{"compound": "trigonal F6 Na2 Th1", "space_group": "P-31m", "system": "neutral sodium vacancy (V(Na)), 27-atom cell, from the pure elements", "method": "PBEsol", "defect formation energy [eV]": 6.85}
{"compound": "triclinic Au4 Bi1 In10", "space_group": "P-1", "system": "neutral boron interstitial defect (B(i)), 30-atom cell, from the pure elements", "method": "PET-OMat-S (machine-learned potential)", "defect formation energy [eV]": 2.44}
{"compound": "rhombohedral Ni1 O6 Pt1 Sr3", "space_group": "R-3c", "system": "neutral strontium vacancy (V(Sr)), 44-atom cell, from the pure elements", "method": "PBEsol", "defect formation energy [eV]": 6.10}
{"compound": "tetragonal Ag3 Ga1 Te4", "space_group": "I-42m", "system": "neutral tellurium vacancy (V(Te)), 32-atom cell, from the pure elements", "method": "HSE06", "remark": "doubtful: it includes the strain energy of another functional's geometry", "defect formation energy [eV]": 0.48}
{"compound": "monoclinic Cu2 O5 Ru1", "space_group": "C2/m", "system": "neutral copper vacancy (V(Cu)) (5-fold site), 32-atom cell, from the pure elements", "method": "vdW-DF-cx", "remark": "doubtful: it includes the strain energy of another functional's geometry", "defect formation energy [eV]": 1.37}
{"compound": "trigonal Ag5 Au3 In4", "space_group": "P3m1", "system": "neutral silver vacancy (V(Ag)) (next to 9 Ag and 3 In), 48-atom cell, from the pure elements", "method": "PBEsol", "defect formation energy [eV]": 0.70}
{"compound": "orthorhombic Co1 Fe2 Ni3", "space_group": "Cmmm", "system": "neutral carbon interstitial defect (C(i)), 36-atom cell, from the pure elements", "method": "r2SCAN", "defect formation energy [eV]": 1.42}
{"compound": "In3AsSb2", "space_group": "Cm", "system": "neutral In-on-As antisite (5-fold site), 24-atom cell, from the pure elements", "method": "PBEsol", "defect formation energy [eV]": 0.21}
{"compound": "trigonal Ga3 Ge2 O14 Sr3 Ta1", "space_group": "P321", "system": "neutral germanium vacancy (V(Ge)), 46-atom cell, from the pure elements", "method": "GAM", "remark": "doubtful: it includes the strain energy of another functional's geometry", "defect formation energy [eV]": 10.13}
{"compound": "Ba3MgTaNbO9", "space_group": "P3m1", "system": "neutral O vacancy (next to 1 Mg and 1 Ta), 30-atom cell, from the pure elements", "method": "HSE06", "remark": "doubtful: it includes the strain energy of another functional's geometry", "defect formation energy [eV]": 6.55}
{"compound": "hexagonal Al1 Cu1 Mg14", "space_group": "P-6m2", "system": "neutral magnesium vacancy (V(Mg)) (next to 12 Mg), 48-atom cell, from the pure elements", "method": "MS0", "remark": "doubtful: it includes the strain energy of another functional's geometry", "defect formation energy [eV]": 0.80}
{"compound": "monoclinic Ge11 Si1", "space_group": "C2", "system": "neutral germanium vacancy (V(Ge)) (site 4 of 6), 48-atom cell, Si-rich", "method": "SevenNet-l3i5 (machine-learned potential)", "defect formation energy [eV]": 1.57}